| Crystal | Symmetry | Functional | Energy relative to the anatase structure [meV/atom] |
|---|---|---|---|
| fluorite titanium(IV) oxide | Fm-3m, #225 | SevenNet-l3i5 (machine-learned potential) | 291.9 |